DFT results

| Formula | Symmetry | System | Theory | Result | expt. |
|---|---|---|---|---|---|
| lanthanum hydride (LaH3) | Fm-3m, no. 225 | - | revPBE | lowest optical phonon at the zone centre (negative if imaginary) 274.3 cm⁻¹ | - |
| ordered In0.5Al0.5Sb | R3m, no. 160 | - | PET-OMat-S (machine-learned potential) | lowest optical phonon at the zone centre (negative if imaginary) 36.12 cm⁻¹ | - |
| BaSnHfTiO6 | F-43m | - | MACE-MPA-0+D3(BJ) (machine-learned potential) | lowest optical phonon at the zone centre (negative if imaginary) -130.3 cm⁻¹ | - |
| tantalum carbide (Ta2C) | R-3m, no. 166 | - | DFT-PBEsol | lowest optical phonon at the zone centre (negative if imaginary) 135.8 cm⁻¹ | - |
| scandium indium nitride (Sc2InN3) | P-3m1, no. 164 | (0001) plane strained biaxially by +2% | DFT (LDA) | lowest optical phonon at the zone centre (negative if imaginary) 117.7 cm⁻¹; mean electronic relative permittivity 9.614 | - |
| L10 FePt | P4/mmm | - | DFT-PBE | lowest optical phonon at the zone centre (negative if imaginary) 156.7 cm⁻¹ | - |
| silver lutetium sulfide (AgLuS2) | R-3m, no. 166 | - | PET-MAD-S 1.6 (machine-learned potential) | lowest optical phonon at the zone centre (negative if imaginary) 38.46 cm⁻¹ | - |
| ordered PtGe0.5Si0.5 | Pmm2, no. 25 | - | PET-OMat-S (machine-learned potential) | lowest optical phonon at the zone centre (negative if imaginary) 40.00 cm⁻¹ | - |
| GeHf4O16SiZr2 | P-4m2, no. 115 | - | PET-OMat-S (machine-learned potential) | lowest optical phonon at the zone centre (negative if imaginary) -87.12 cm⁻¹ | - |
| ordered Al0.25Ga0.75P | P-43m, no. 215 | - | DFT-PBEsol | lowest optical phonon at the zone centre (negative if imaginary) 96.39 cm⁻¹ | - |
| AlCTi2 MAX phase | - | - | PET-OMat-S (machine-learned potential) | lowest optical phonon at the zone centre (negative if imaginary) 92.76 cm⁻¹ | - |
| tetradymite-type Sb2SeTe2 | R-3m, no. 166 | +1.6% biaxial strain in (0001), no Poisson relaxation | PBE+D3(BJ) | lowest optical phonon at the zone centre (negative if imaginary) 46.92 cm⁻¹ | - |
| Na2AgI3 | P-3m1 | +1.6% biaxial strain in the (0001) plane, other dimensions held | SevenNet-0 (machine-learned potential) | lowest optical phonon at the zone centre (negative if imaginary) -30.07 cm⁻¹ | - |
| calcium bismuth arsenide (Ca4BiAs) | I4mm, no. 107 | at p = 1 GPa | PET-OMAD-S (machine-learned potential) | lowest optical phonon at the zone centre (negative if imaginary) 70.55 cm⁻¹ | - |
| aluminum oxide (Al2O3) | R-3, no. 148 | uniaxial [0001] strain of +1% | DFT-PBEsol | lowest optical phonon at the zone centre (negative if imaginary) 274.6 cm⁻¹; mean electronic relative permittivity 3.159; long-wavelength refractive index (mean over directions) 1.777; birefringence (extraordinary less ordinary index) -0.037 | unstrained Al2O3 (corundum, R-3c): refractive index 1.76 (average value); unstrained Al2O3 (phase not stated): electronic permittivity 3.1, size of the birefringence 0.008 |
| Al4AsPSb2 | Pmm2, no. 25 | at p = 4 GPa | PET-MAD-S 1.6 (machine-learned potential) | lowest optical phonon at the zone centre (negative if imaginary) 60.96 cm⁻¹ | - |
| BCT-OZn | - | - | DFT-PBEsol | lowest optical phonon at the zone centre (negative if imaginary) 37.88 cm⁻¹ | - |
| ordered Sn0.25Si0.75C | P3m1, no. 156 | - | DFT-PBEsol | lowest optical phonon at the zone centre (negative if imaginary) 114.1 cm⁻¹; mean electronic relative permittivity 7.842 | - |
| ordered Sn0.5Ge0.5O2 | P2/c, no. 13 | (100) plane strained biaxially by -2.4% | DFT-PBEsol | lowest optical phonon at the zone centre (negative if imaginary) 151.3 cm⁻¹; mean electronic relative permittivity 4.632; long-wavelength refractive index (mean over directions) 2.152 | - |
| ordered CdS0.5Se0.5 | P63mc, no. 186 | keeping the Hg2SSe lattice | DFT-PBEsol | lowest optical phonon at the zone centre (negative if imaginary) 30.26 cm⁻¹ | - |
| CGeSi3 | R3m, no. 160 | - | GFN1-xTB (tight binding) | lowest optical phonon at the zone centre (negative if imaginary) 54.18 cm⁻¹ | - |
| hafnium chloride (HfCl4) | P2/c, no. 13 | - | PBE+D3(BJ) | lowest optical phonon at the zone centre (negative if imaginary) 39.44 cm⁻¹; mean electronic relative permittivity 3.241; long-wavelength refractive index (mean over directions) 1.800 | - |
| Al5As5GaP | Cm, no. 8 | - | MACE-MPA-0 (machine-learned potential) | lowest optical phonon at the zone centre (negative if imaginary) 76.23 cm⁻¹ | - |
| hafnium titanium vanadium oxide (HfTiV2O8) | C222, no. 21 | - | MACE-MPA-0 (machine-learned potential) | lowest optical phonon at the zone centre (negative if imaginary) -312.2 cm⁻¹ | - |
| delta-NW | P-6m2, no. 187 | (0001) plane strained biaxially by +2% | DFT-PBEsol | lowest optical phonon at the zone centre (negative if imaginary) 451.5 cm⁻¹ | - |
| tantalum zirconium carbide (TaZrC2) | R-3m, no. 166 | - | PET-OMat-S (machine-learned potential) | lowest optical phonon at the zone centre (negative if imaginary) 142.6 cm⁻¹ | - |
| Mo4Se5Te3 | Pm | -1.5% biaxial strain in the (001) plane, other dimensions held | PBE+D3(BJ) | lowest optical phonon at the zone centre (negative if imaginary) 31.42 cm⁻¹ | - |
| barium aluminum tin oxide (BaAl2SnO6) | I-42m, no. 121 | - | SevenNet-0 (machine-learned potential) | lowest optical phonon at the zone centre (negative if imaginary) -188.5 cm⁻¹ | - |
| zinc tin oxide (ZnSnO3) | C2/m, no. 12 | - | SevenNet-l3i5 (machine-learned potential) | lowest optical phonon at the zone centre (negative if imaginary) 78.02 cm⁻¹ | - |
| hcp Ag | - | - | DFT-PBE | lowest optical phonon at the zone centre (negative if imaginary) 63.64 cm⁻¹ | - |
| wurtzite AlAs | P63mc | +3% biaxial strain in the (0001) plane | GFN1-xTB (tight binding) | lowest optical phonon at the zone centre (negative if imaginary) 44.68 cm⁻¹ | - |
| MgCdHgTe3 | P3m1 | - | DFT-PBEsol | lowest optical phonon at the zone centre (negative if imaginary) 20.87 cm⁻¹ | - |